| compound | symmetry | system | functional | remark | energy of substitution [eV] |
|---|---|---|---|---|---|
| 3R-AgAlO$_{2}$ | - | Sb at the Al position, 1 out of 16 | r2SCAN | - | 7.4 |
| antiperovskite Sr3SnO | Pm-3m | S substituting for O, 1 in 7 | r2SCAN | doubtful | 2.3 |
| Cu$_{2}$CdSnS$_{2}$Se$_{2}$ | No. 42 | I at the Se position, 1 out of 8 | PBEsol | - | 0.7 |
| Hg3SeTe2 | P3m1 | Sb substituting for Te (site 3 of 4), 1 in 16 | r2SCAN | - | 0.9 |
| InGa$_{6}$As$_{6}$Sb | No. 8 | Cd at the Ga position (site 5 of 6), 1 out of 18 | LDA | doubtful: it includes the strain energy of another functional's geometry | 0.9 |
| thortveitite-type Sc2Ge2O7 | C2/m | Cr substituting for Ge, 1 in 6 | r2SCAN | - | -0.6 |
| MgBi$_{2}$F$_{12}$ | No. 2 | Cl at the F position (site 4 of 6), 1 out of 24 | rVV10 | - | 2.2 |
| Ge2Bi2Te5 | R3m | In substituting for Ge (site 2 of 2), 1 in 8 | LDA | doubtful: it includes the strain energy of another functional's geometry | -0.3 |
| TiNb2Si2 | P4/mbm | In substituting for Si, 1 in 12 | rev-vdW-DF2 | doubtful: it includes the strain energy of another functional's geometry | 2.7 |
| Ti$_{3}$Co$_{2}$Cu$_{3}$ | No. 189 | Ag at the Cu position, 1 out of 9 | HSE06 | - | 0.3 |
| BeP$_{2}$ | No. 15 | Al at the P position (site 1 of 5), 1 out of 16 | AM05 | doubtful: it includes the strain energy of another functional's geometry | 2.3 |
| Sc$_{3}$ZnN$_{2}$ | No. 194 | Al at the Zn position, 1 out of 8 | SevenNet-l3i5 (machine-learned potential) | - | -0.2 |
| MAX-phase Ti$_{2}$GaN | - | Bi at the Ti position, 1 out of 16 | r2SCAN+SOC | - | 5.8 |
| TiSiC$_{2}$ | No. 156 | B at the Si position, 1 out of 9 | LDA | doubtful: it includes the strain energy of another functional's geometry | 3.0 |
| α-Ti$_{3}$C$_{2}$Si | - | B at the C position, 1 out of 16 | PBEsol | - | 1.2 |
| Hg$_{2}$Ge$_{2}$P$_{3}$As | No. 5 | N at the P position (site 2 of 2), 1 out of 12 | SevenNet-l3i5 (machine-learned potential) | - | 1.1 |
| SrCa$_{3}$Cu$_{4}$ | No. 156 | Ni at the Cu position (site 2 of 4), 1 out of 16 | PBEsol | - | 0.0 |
| CsCaMnCl6 | C2 | Se substituting for Cl (site 1 of 3), 1 in 18 | r2SCAN | - | 2.7 |
| Ba$_{3}$TiFe$_{2}$O$_{9}$ | No. 164 | Ga at the Fe position (site 3 of 3), 1 out of 4 | PBEsol | - | -0.5 |
| GeSb$_{2}$Se$_{2}$Te$_{2}$ | No. 8 | I at the Te position (next to 3 Ge and 3 Sb), 1 out of 12 | GAM | doubtful: it includes the strain energy of another functional's geometry | -0.1 |
| Cu$_{5}$Si$_{2}$S$_{7}$ | No. 1 | Ni at the Cu position (site 3 of 3), 1 out of 10 | vdW-DF2 | doubtful: it includes the strain energy of another functional's geometry | 0.1 |
| Hf$_{2}$CrSi$_{2}$ | No. 127 | Cu at the Cr position, 1 out of 6 | N12 | - | 0.2 |
| K$_{2}$HfH$_{6}$ | No. 189 | Na at the K position, 1 out of 12 | HSE06 | - | 0.2 |
| NiAuSnSb | P3m1 | Cd substituting for Sn, 1 in 9 | PBEsol | doubtful | 0.4 |
| CaNi$_{4}$Ga$_{8}$ | No. 12 | Al at the Ni position, 1 out of 8 | MACE-MPA-0 (machine-learned potential) | - | 1.0 |
| SrCuBi | No. 194 | Cd at the Cu position, 1 out of 8 | MACE-MPA-0 (machine-learned potential) | - | 0.1 |
| La$_{4}$PoTe$_{3}$ | No. 221 | Bi at the Po position, 1 out of 4 | r2SCAN+SOC | doubtful: it includes the strain energy of another functional's geometry | 0.0 |
| La$_{2}$GaAl$_{5}$ | No. 38 | Si at the Ga position, 1 out of 4 | PBEsol | doubtful | -0.1 |
| CaAl$_{2}$O$_{4}$ | No. 11 | Hg at the Al position (site 2 of 2), 1 out of 16 | PBEsol | doubtful: two programs disagree under PBEsol | 10.4 |
| CoSe | - | Te at the Se position in a sheet, 1 out of 18 | PET-OMat-S (machine-learned potential) | - | 0.4 |
| Pd2Au5Zn | Pbam | Pt substituting for Au (site 3 of 3), 1 in 20 | MS-PBEl | doubtful: it includes the strain energy of another functional's geometry | 0.2 |
| Sc$_{5}$Te$_{3}$ | No. 162 | Lu at the Sc position (5-fold site), 1 out of 30 | HSE06 | - | 0.1 |